PtZn3 (I4/mmm), (100) surface, 3.7 Å film by DFT (PBEsol) (remark: doubtful) -> work function 3.59 eV
MgPd<sub>2</sub>Sb (110) surface (Fm-3m, #225), 9.1 Å thick by DFT-LDA (remark: doubtful) -> work function 4.53 eV
TaMoS<sub>4</sub> (Pmma, #51), 2D form, 1-layer by HSE06+D3(BJ) -> work function 6.17 eV
RuInI6 (C2), sheet, 1 layer by rev-vdW-DF2 -> work function 5.72 eV
Hf<sub>2</sub>Pd<sub>2</sub>Au, thin (001)-oriented layer, thickness: approx. 10 Å, indexing: ordered cell by HISS -> work function 4.26 eV
EuIr2Si2 (I4/mmm), (100) surface, 8.1 Å film by HSE06 hybrid DFT -> work function 4.25 eV
BaNi<sub>2</sub>Si, thin (100)-oriented layer, about 10 Å thick, with strontium in place of the outermost barium by optB88-vdW -> work function 3.40 eV
Ba<sub>2</sub>PdSn<sub>6</sub> (10-10) surface (P-3m1, #164), 17.8 Å thick by HSE06 hybrid DFT -> work function 2.97 eV